Computed values

Compound & System & Theory & Remark & Activation energy E_a referenced to the adsorbed state [eV] & E_TS relative to the separated reactants [eV] \\
\hline
methylated amorphous SiO2 (a model of SiOCH), with 2.8 Si-CH3 and 1.4 OH per nm² & reaction O-H* + MoCp2H2 → O-MoH(C5H5)2* + H2 (MoCp2H2 = bis(cyclopentadienyl)dihydridomolybdenum), 1.45 nm² cell & r2SCAN+rVV10 & this method missed its lab check on barriers; one patch of a glass that a learned potential made; the slab may have a lower form & 1.96 & 1.07 \\